Crystal	Case	Functional	Remark	Dissociation energy into 2 separate interstitial F atoms 5.1 Å into amorphous InGaZnO4 (positive if bound), Fermi level at the valence band maximum of amorphous InGaZnO4 [eV]	Binding energy of 2 F atoms relative to separate interstitials 5.1 Å into amorphous InGaZnO4 (positive if bound), Fermi level in the middle of the amorphous InGaZnO4 band gap [eV]	Dissociation energy into 2 separate interstitial F atoms 5.1 Å into amorphous InGaZnO4 (positive if bound), Fermi level at the conduction band minimum of amorphous InGaZnO4 [eV]
complex of one oxygen vacancy and 2 fluorine atoms near the a-SiO2/a-InGaZnO4 interface	6.3 Å deep in a-InGaZnO4, measured from interface 2	HSE06 hybrid DFT	one site in one model; an unsure charge correction; a lower structure may be missing; its depth differs with its charge; not checked against measurements	2.11	2.11	2.11